DFT results

crystal; system; method; remark; result
amorphous SiO2 with 4.1 OH per 100 Å² of surface; "reaction [C2H3O2]* + Hf(MeCp)2Me2 → Me* + [C2H3O2]Hf(MeCp)2Me (Hf(MeCp)2Me2 = dimethylbis(methylcyclopentadienyl)hafnium) at a full inhibitor layer of acetic acid (bound by AcOH + OH* → C2H3O2* + H2O; 3.4 per nm²), less one molecule per cell,, 1.45 nm² supercell, gas pressure 10 Pa"; transition-state theory on rev-vdW-DF2//r²SCAN+rVV10; "not checked against measurements; from a constrained structure, not a true saddle; one patch of a glass that a learned potential made; the slab has a lower form; with estimated vibrations"; "log10(r_net / s⁻¹) per site at 150 °C, competing reactions neglected -10.6; log10(r_net / s⁻¹) per site at 250 °C, competing reactions neglected -9.2; log10(r_net / s⁻¹) per site at 350 °C, competing reactions neglected -8.3"
bare W(110) slab; "reaction Hf(NEtMe)4 → C12H31HfN4* + H* (by C-H scission; Hf(NEtMe)4 = tetrakis(ethylmethylamido)hafnium) at a full inhibitor layer of trimethoxy(propyl)silane (bound by Si(nPr)(OMe)3 → SiC5H13O2* + CH2O* + ½ H2; 2.0 per nm²), less one molecule per cell,, 1.48 nm² supercell, gas pressure 10 Pa"; transition-state theory on r²SCAN+rVV10; "not checked against measurements; an unconfirmed saddle; assumes that the H is carried off; the reference layer relaxed to a lower form; with estimated vibrations"; "log10(r_net / s⁻¹) per site at 150 °C, competing reactions neglected 3.6; log10(r_net / s⁻¹) per site at 250 °C, competing reactions neglected 1.7; log10(r_net / s⁻¹) per site at 350 °C, competing reactions neglected 0.3"
bare Mo(110) slab; "reaction Hthd → thd* + H* (by O-H scission; Hthd = 2,2,6,6-tetramethyl-3,5-heptanedione (enol)), 1.54 nm² supercell, gas pressure 10 Pa"; transition-state theory on optB88-vdW//r²SCAN+rVV10; r2SCAN+rVV10 missed its lab check on sticking probabilities; "log10(r_net / s⁻¹) per site at 150 °C, competing reactions neglected 4.3; log10(r_net / s⁻¹) per site at 250 °C, competing reactions neglected 4.2; log10(r_net / s⁻¹) per site at 350 °C, competing reactions neglected 4.2; log10(r_net / s⁻¹) per site at 450 °C, competing reactions neglected 4.2"
bare TiN(100); "reaction RuCp2 → C10H9Ru* + H* (by C-H scission, with the H going to the surface's N; RuCp2 = bis(cyclopentadienyl)ruthenium) at a full inhibitor layer of acetylacetone (enol) (bound by Hacac → C5H7O2* + ½ H2; 3.4 per nm²), 1.78 nm² cell, gas at 10 Pa"; transition-state theory on r²SCAN+rVV10; "not checked against measurements; from a constrained structure, not a true saddle; the final products' energy is unknown; with estimated vibrations"; "log10(r_net / s⁻¹) per site at 150 °C, competing reactions neglected -57.4; log10(r_net / s⁻¹) per site at 250 °C, competing reactions neglected -46.3; log10(r_net / s⁻¹) per site at 350 °C, competing reactions neglected -38.8"
a-Si3N4 surface bearing 4.3 NH2 groups and 4.3 NH groups per nm²; "reaction C2H3O2* + H* → AcOH at a full inhibitor layer of acetic acid (bound by AcOH + NH2* → C2H3O2* + NH3; 4.3 per nm²), lateral cell area: 1.16 nm²"; transition-state theory on ωB97M-V//r²SCAN+rVV10; "r2SCAN+rVV10 missed its lab check on layers' densities and losses; a higher saddle may lie on the way; its edge-sharing tetrahedra may be unusually reactive; one patch of a glass that a learned potential made; the loss may only thin the layer; the saddle may be that of another motion; the slab has a lower form"; "log10(r_net / s⁻¹) per site at 150 °C, competing reactions neglected -31.4; log10(r_net / s⁻¹) per site at 250 °C, competing reactions neglected -21.9; log10(r_net / s⁻¹) per site at 350 °C, competing reactions neglected -15.5; log10(r_net / s⁻¹) per site at 450 °C, competing reactions neglected -10.9"
amorphous HfO2 with 6.7 OH per nm²; "reaction O-H* + Hf(MeCp)2Me2 → O-Hf(MeCp)Me2* + MeCpH (Hf(MeCp)2Me2 = dimethylbis(methylcyclopentadienyl)hafnium) at a full inhibitor layer of aniline (bound by aniline + OH* → C6H6N* + H2O; 4.2 per nm²), 1.19 nm² cell, gas at 10 Pa"; transition-state theory on optB88-vdW//r²SCAN+rVV10; "not checked against measurements; crowded by its periodic images; from a constrained structure, not a true saddle; one patch of a glass that a learned potential made; the final products' energy is unknown; with estimated vibrations"; "log10(r_net / s⁻¹) per site at 150 °C, competing reactions neglected -70.0; log10(r_net / s⁻¹) per site at 250 °C, competing reactions neglected -57.1; log10(r_net / s⁻¹) per site at 350 °C, competing reactions neglected -48.4"
amorphous Al2O3 with 7.2 OH per nm²; "reaction O-H* + MoCl5 → O-MoCl4* + HCl at a full inhibitor layer of butyltrihydroxysilane (bound by Si(nBu)(OH)3 + OH* → SiC4H11O3* + H2O; 3.6 per nm²), less one molecule per cell,, 1.11 nm² cell, gas at 10 Pa"; transition-state theory on rev-vdW-DF2//r²SCAN+rVV10; "not checked against measurements; a product has no bond to the surface, and might desorb; an unconfirmed saddle; one patch of a glass that a learned potential made; the reference layer relaxed to a lower form; the separated products may be too high; the slab has a lower form; with estimated vibrations"; "log10(r_net / s⁻¹) per site at 250 °C, competing reactions neglected 4.1; log10(r_net / s⁻¹) per site at 400 °C, competing reactions neglected 4.1; log10(r_net / s⁻¹) per site at 550 °C, competing reactions neglected 4.0"
bare Ru(0001) slab; "reaction [C5H5N]* + Ru(tmm)(CO)3 → [C5H5N]Ru(tmm)(CO)2* + CO (Ru(tmm)(CO)3 = tricarbonyl(trimethylenemethane)ruthenium) at a full inhibitor layer of pyridine (bound by pyridine → pyridine*; 2.5 per nm²), 1.57 nm² supercell, gas pressure 10 Pa"; transition-state theory on rev-vdW-DF2//r²SCAN+rVV10; "not checked against measurements; an unconfirmed saddle; with estimated vibrations"; "log10(r_net / s⁻¹) per site at 150 °C, competing reactions neglected -15.9; log10(r_net / s⁻¹) per site at 250 °C, competing reactions neglected -13.1; log10(r_net / s⁻¹) per site at 350 °C, competing reactions neglected -11.1"
amorphous Ta2O5 with 4.7 OH per nm²; "reaction O-H* + MoCl5 → O-MoCl4* + HCl at a full inhibitor layer of acetic acid (bound by AcOH + OH* → C2H3O2* + H2O; 3.9 per nm²), less one molecule per cell,, 1.27 nm² cell, gas at 10 Pa"; transition-state theory on r²SCAN+rVV10; "not checked against measurements; one patch of a glass that a learned potential made; the slab has a lower form; with estimated vibrations"; "log10(r_net / s⁻¹) per site at 250 °C, competing reactions neglected 2.1; log10(r_net / s⁻¹) per site at 400 °C, competing reactions neglected 3.8; log10(r_net / s⁻¹) per site at 550 °C, competing reactions neglected 3.4"
bare C54-TiSi2(001); "reaction [C2H3O2]* + Ru(tmm)(CO)3 → [C2H3O2]Ru(tmm)(CO)2* + CO (Ru(tmm)(CO)3 = tricarbonyl(trimethylenemethane)ruthenium) at a full inhibitor layer of acetic acid (bound by AcOH → C2H3O2* + H*; 3.2 per nm²), 1.57 nm² cell, gas at 10 Pa"; transition-state theory on rev-vdW-DF2//r²SCAN+rVV10; "not checked against measurements; the slab has a lower form; with estimated vibrations"; "log10(r_net / s⁻¹) per site at 150 °C, competing reactions neglected -17.3; log10(r_net / s⁻¹) per site at 250 °C, competing reactions neglected -14.4; log10(r_net / s⁻¹) per site at 350 °C, competing reactions neglected -12.4"
bare Cu(111) slab; "reaction [C6H6N]* + TaCl5 → Cl* + [C6H6N]TaCl4 at a full inhibitor layer of aniline (bound by aniline → C6H6N* + ½ H2; 5.4 per nm²), less one molecule per cell,, 1.48 nm² supercell, gas pressure 10 Pa"; transition-state theory on r²SCAN+rVV10; "not checked against measurements; a higher saddle may lie on the way; a lower path may exist; an unconfirmed saddle; with estimated vibrations"; "log10(r_net / s⁻¹) per site at 250 °C, competing reactions neglected -17.3; log10(r_net / s⁻¹) per site at 400 °C, competing reactions neglected -13.5; log10(r_net / s⁻¹) per site at 550 °C, competing reactions neglected -11.0"